Relaxed structures from a DFT study of HCl adsorbed on Mo(321) precovered with 9.0 Cl per nm²

They can include metastable forms and reference structures, such as a clean host or a free molecule. Learned potentials proposed many of the starting structures, and made any amorphous part.

A slab (Cl11HMo66), relaxed in rev-vdW-DF2 with the first 30 atoms held:
78
Lattice="9.9571 0 0 -1.9914 11.1768 0 0 0 25" pbc="T T F"
Mo 0 0 6
Mo 7.966 1.863 6
Mo 5.974 3.726 6
Mo 3.983 5.588 6
Mo 1.991 7.451 6
Mo 0 9.314 6
Mo 2.987 0.532 6.841
Mo 0.996 2.395 6.841
Mo 8.961 4.258 6.841
Mo 6.97 6.121 6.841
Mo 4.978 7.983 6.841
Mo 2.987 9.846 6.841
Mo 5.974 1.065 7.683
Mo 3.983 2.927 7.683
Mo 1.991 4.79 7.683
Mo 0 6.653 7.683
Mo 7.966 8.516 7.683
Mo 5.974 10.379 7.683
Mo 8.961 1.597 8.525
Mo 6.97 3.46 8.525
Mo 4.978 5.322 8.525
Mo 2.987 7.185 8.525
Mo 0.996 9.048 8.525
Mo -0.996 10.911 8.525
Mo 3.983 0.266 9.366
Mo 1.991 2.129 9.366
Mo 0 3.992 9.366
Mo 7.966 5.854 9.366
Mo 5.974 7.717 9.366
Mo 3.983 9.58 9.366
Mo 6.981 0.805 10.216
Mo 4.992 2.666 10.228
Mo 3.006 4.541 10.218
Mo 1.015 6.399 10.221
Mo -0.966 8.262 10.185
Mo 6.987 10.138 10.218
Mo 6.007 5.029 11.045
Mo 0.033 1.327 11.069
Mo 8.008 3.152 11.091
Mo 4.021 6.891 11.062
Mo 2.03 8.76 11.06
Mo 0.041 10.636 11.072
Mo 7.024 7.458 11.804
Mo 5.002 0.032 11.899
Mo 3.013 1.879 11.867
Mo 1.023 3.71 11.893
Mo -0.977 5.613 11.87
Mo 4.984 9.312 11.887
Mo 7.994 9.74 12.691
Mo 7.968 0.419 12.805
Mo 6.009 2.319 12.815
Mo 4.025 4.141 12.806
Mo 2.026 6.034 12.778
Mo 0.032 7.963 12.817
Mo 6.963 4.962 13.428
Mo 4.985 6.657 13.448
Mo 1.018 1.1 13.544
Mo 8.957 2.958 13.539
Mo 2.992 8.665 13.473
Mo 1.058 10.365 13.48
Mo 6.013 8.918 14.242
Mo 4.002 1.54 14.337
Mo 1.823 3.47 14.329
Mo 0.014 5.311 14.29
Mo 7.787 7.18 14.381
Mo 3.958 10.854 14.453
Cl 9.026 1.014 15.072
Cl 7 3.259 15.106
Cl 3.115 6.855 15.111
Cl 3.952 3.81 15.44
Cl 0.033 7.631 15.384
Cl 2.111 0.035 15.597
Cl 5.168 9.686 16.321
Cl 5.152 0.88 16.411
Cl 0.766 4.271 16.407
Cl 7.077 6.671 16.605
H 7.916 8.408 17.786
Cl -1.571 9.502 18.333
